* HfMoZrSnSe8 (P-1): PET-OMat-S (machine-learned potential) (remark: doubtful: it includes the strain energy of another functional's geometry) mixing enthalpy with respect to C2/m HfMoSn₂Se₈ and C2/m HfMoZr₂Se₈ 15.09 meV atom⁻¹